DFT results

## Ga4TeSe3 (space group P3m1), +1% uniaxial strain along [0001], other dimensions held
PBE+D3(BJ) results
remark: without LO-TO splitting
ω$_{max}$(Γ): 295 1/cm